Calculated properties

| Crystal | System | Method | Remark | Result |
|---|---|---|---|---|
| densified amorphous SiO2 | one Cl2 molecule, at one cell's lowest site, centred 2.75 Å from the nearest atom of the undisturbed glass, closest contact Cl to O 2.80 Å, at rest | r2SCAN+rVV10 | the glass is a bond-switching model; for the intact gas, which may also react with the glass | harmonic wavenumber of the guest with the glass held still (highest mode) 550 cm-1; harmonic wavenumber of the guest with the glass held still (2nd highest mode) 190 cm-1; harmonic wavenumber of the guest with the glass held still (3rd highest mode) 140 cm-1; harmonic wavenumber of the guest with the glass held still (4th highest mode) 110 cm-1; harmonic wavenumber of the guest with the glass held still (5th highest mode) 80 cm-1; harmonic wavenumber of the guest with the glass held still (6th highest mode) 70 cm-1 |
| amorphous Si4O5N2 | one HF molecule, at one cell's bottleneck, in a ring of 8 Si, 3 N and 5 O atoms, centred 1.91 Å from the nearest atom of the undisturbed glass, closest contact H to O 1.80 Å, at the transition state | r2SCAN+rVV10 | a learned potential made the glass; for the intact gas, which may also react with the glass | harmonic wavenumber of the guest with the glass held still (highest mode) 3570 cm-1; harmonic wavenumber of the guest with the glass held still (2nd highest mode) 770 cm-1; harmonic wavenumber of the guest with the glass held still (3rd highest mode) 530 cm-1; harmonic wavenumber of the guest with the glass held still (4th highest mode) 330 cm-1; harmonic wavenumber of the guest with the glass held still (5th highest mode) 170 cm-1 |
| amorphous SiCN:H with a hydrogen content of 39 at.% (simulation cell Si36N22C28H54) | one CO2 molecule, at rest in the lowest-energy site of one cell, centered 1.87 Å from the nearest atom of the pristine glass, shortest contact O–H 2.57 Å | r2SCAN+rVV10 | the glass is a bond-switching model; for the intact gas, which may also react with the glass | harmonic wavenumber of the guest with the glass held still (highest mode) 2400 cm-1; harmonic wavenumber of the guest with the glass held still (2nd highest mode) 1350 cm-1; harmonic wavenumber of the guest with the glass held still (3rd highest mode) 630 cm-1; harmonic wavenumber of the guest with the glass held still (4th highest mode) 630 cm-1; harmonic wavenumber of the guest with the glass held still (5th highest mode) 140 cm-1; harmonic wavenumber of the guest with the glass held still (6th highest mode) 100 cm-1 |
| methyl-terminated OSG (SiCOH) with Me/Si = 1.0 (Si22C22O33H66 cell) | one HCl molecule, at rest in the lowest-energy site of one cell, centered 2.51 Å from the nearest atom of the pristine glass, shortest contact H–O 1.82 Å | r2SCAN+rVV10 | the glass is a bond-switching model | harmonic wavenumber of the guest with the glass held still (highest mode) 2600 cm-1; harmonic wavenumber of the guest with the glass held still (2nd highest mode) 550 cm-1; harmonic wavenumber of the guest with the glass held still (3rd highest mode) 450 cm-1; harmonic wavenumber of the guest with the glass held still (4th highest mode) 130 cm-1; harmonic wavenumber of the guest with the glass held still (5th highest mode) 60 cm-1; harmonic wavenumber of the guest with the glass held still (6th highest mode) 60 cm-1 |
| organosilicate glass (SiCOH) with CH3/Si = 2/3 (Si27C18O45H54 model) | one CO2 molecule, at rest in the lowest-energy site of one cell, centered 2.65 Å from the nearest atom of the pristine glass, shortest contact O–H 2.66 Å | r2SCAN+rVV10 | the glass is a bond-switching model | harmonic wavenumber of the guest with the glass held still (7th highest mode) 90 cm-1; harmonic wavenumber of the guest with the glass held still (8th highest mode) 70 cm-1; harmonic wavenumber of the guest with the glass held still (9th highest mode) 60 cm-1 |
| hydrogenated amorphous silicon, with 10% H (modelled as H12Si108) | one N2 molecule, at one cell's lowest site, centred 2.48 Å from the nearest atom of the undisturbed glass, closest contact N to H 2.52 Å, at rest | r2SCAN+rVV10 | a learned potential made the glass; for the intact gas, which may also react with the glass | harmonic wavenumber of the guest with the glass held still (highest mode) 2470 cm-1; harmonic wavenumber of the guest with the glass held still (2nd highest mode) 130 cm-1; harmonic wavenumber of the guest with the glass held still (3rd highest mode) 120 cm-1; harmonic wavenumber of the guest with the glass held still (4th highest mode) 90 cm-1; harmonic wavenumber of the guest with the glass held still (5th highest mode) 80 cm-1; harmonic wavenumber of the guest with the glass held still (6th highest mode) 70 cm-1 |